{"formula": "trigonal Ba5V5O14", "sg": "P-3m1, trigonal", "case": "Br on the O site (Br_O) (2-fold site), 1-in-14 replacement", "xc": "DFT (r2SCAN)", "substitution energy E_sub [eV]": 3.01}
{"formula": "YNiP", "sg": "P63/mmc", "case": "Fe substituting for Ni, 1 in 12", "xc": "DFT (r2SCAN)", "substitution energy E_sub [eV]": 1.45}
{"formula": "rhombohedral Ca4AuAg2", "sg": "R-3m, rhombohedral", "case": "Pt on the Ag site (Pt_Ag), 1-in-8 replacement", "xc": "vdW-DF-cx", "remark": "doubtful: it includes the strain energy of another functional's geometry", "substitution energy E_sub [eV]": -1.55}
{"formula": "hexagonal CaPd2Sn", "sg": "P6_3/mmc, hexagonal", "case": "Pb on the Sn site (Pb_Sn), 1-in-8 replacement", "xc": "DFT (r2SCAN)", "substitution energy E_sub [eV]": 0.61}
{"formula": "Sb2Se2Te", "sg": "R3m", "case": "Pb substituting for Sb (next to 6 Se), 1 in 14", "xc": "HSE06+D3(BJ)", "remark": "doubtful: it includes the strain energy of another functional's geometry", "substitution energy E_sub [eV]": -0.31}
{"formula": "orthorhombic Cu3PSe4", "sg": "Pmn2_1, orthorhombic", "case": "Ag on the Cu site (Ag_Cu) (site 1 of 2), 1-in-12 replacement", "xc": "PET-MAD-S 1.6+D3(BJ) (machine-learned potential)", "substitution energy E_sub [eV]": 0.20}
{"formula": "trigonal NbSn4S6Se4", "sg": "P3m1, trigonal", "case": "Te on the Se site (Te_Se) (site 3 of 4), 1-in-12 replacement", "xc": "PET-OMat-S (machine-learned potential)", "remark": "doubtful: it includes the strain energy of another functional's geometry", "substitution energy E_sub [eV]": 0.65}
{"formula": "tetragonal Zr2Rh2Ag", "sg": "P4/mbm, tetragonal", "case": "Nb on the Zr site (Nb_Zr), 1-in-12 replacement", "xc": "r2SCAN+SOC", "remark": "doubtful: it includes the strain energy of another functional's geometry", "substitution energy E_sub [eV]": 1.07}
{"formula": "hexagonal Ni3Si", "sg": "P6_3/mmc, hexagonal", "case": "Al on the Ni site (Al_Ni), 1-in-18 replacement", "xc": "hybrid DFT (HSE06)", "substitution energy E_sub [eV]": -1.01}
{"formula": "monoclinic InGaAl4Sb6", "sg": "Pm, monoclinic", "case": "Tl on the In site (Tl_In), 1-in-4 replacement", "xc": "DFT (PBEsol)", "substitution energy E_sub [eV]": 0.57}
{"formula": "rhombohedral SnB2TiO6", "sg": "R-3, rhombohedral", "case": "Ta on the Ti site (Ta_Ti), 1-in-4 replacement", "xc": "hybrid DFT (HSE06)", "remark": "doubtful: it includes the strain energy of another functional's geometry", "substitution energy E_sub [eV]": 1.23}
{"formula": "orthorhombic Ba2Pd4SbBi3", "sg": "C222, orthorhombic", "case": "Pt on the Pd site (Pt_Pd) (site 2 of 3), 1-in-12 replacement", "xc": "MS-B86bl", "remark": "doubtful: it includes the strain energy of another functional's geometry", "substitution energy E_sub [eV]": 0.20}
{"formula": "tetragonal La2TaIr3Si4", "sg": "P-4m2, tetragonal", "case": "W on the Ta site (W_Ta), 1-in-4 replacement", "xc": "DFT (r2SCAN)", "substitution energy E_sub [eV]": 0.86}
{"formula": "tetragonal Co2PdSi2", "sg": "P4/mbm, tetragonal", "case": "Ge on the Si site (Ge_Si), 1-in-12 replacement", "xc": "MACE-MPA-0 (machine-learned potential)", "substitution energy E_sub [eV]": 0.79}
{"formula": "tetragonal Rb2Cu2TiS4", "sg": "P4_2/mcm, tetragonal", "case": "Hf on the Ti site (Hf_Ti), 1-in-4 replacement", "xc": "hybrid DFT (HSE06)", "substitution energy E_sub [eV]": -0.03}
{"formula": "tetragonal YNbO4", "case": "In on the Y site (In_Y), 1-in-8 replacement", "xc": "hybrid DFT (HSE06)", "substitution energy E_sub [eV]": 6.48}
{"formula": "wurtzite ZnS", "case": "C on the Zn site (C_Zn), 1-in-24 replacement", "xc": "hybrid DFT (HSE06)", "remark": "doubtful: it includes the strain energy of another functional's geometry", "substitution energy E_sub [eV]": 6.90}
{"formula": "hexagonal Ti3Ir2Sn3", "sg": "P-62m, hexagonal", "case": "Hf on the Ti site (Hf_Ti), 1-in-9 replacement", "xc": "r2SCAN+SOC", "substitution energy E_sub [eV]": -0.05}
{"formula": "orthorhombic Ba2CuO3", "sg": "Immm, orthorhombic", "case": "H on the O site (H_O) (next to 2 Cu), 1-in-15 replacement", "xc": "DFT (PBEsol)", "substitution energy E_sub [eV]": 2.45}
{"formula": "Ga3AlPAs3", "sg": "Pc", "case": "Hg substituting for Al, 1 in 4", "xc": "hybrid DFT (HSE06)", "substitution energy E_sub [eV]": 1.84}
{"formula": "rhombohedral MgZnAl4O8", "sg": "R3m, rhombohedral", "case": "F on the O site (F_O) (next to 2 Al, 1 Mg and 1 Zn), 1-in-16 replacement", "xc": "hybrid DFT (HSE06)", "remark": "doubtful: it includes the strain energy of another functional's geometry", "substitution energy E_sub [eV]": 2.66}
{"formula": "cubic TiAuAl", "sg": "F-43m, cubic", "case": "Zr on the Ti site (Zr_Ti), 1-in-8 replacement", "xc": "DFT (PBEsol)", "substitution energy E_sub [eV]": -0.29}
{"formula": "Ba2MgAu4Si3", "sg": "P-4m2", "case": "As substituting for Si (4-fold site), 1 in 12", "xc": "hybrid DFT (HSE06)", "remark": "doubtful: it includes the strain energy of another functional's geometry", "substitution energy E_sub [eV]": -0.69}
{"formula": "BaIr2Sn2", "sg": "Cmme", "case": "Ni substituting for Ir (4-fold site), 1 in 12", "xc": "DFT-LDA", "remark": "doubtful: it includes the strain energy of another functional's geometry", "substitution energy E_sub [eV]": 0.26}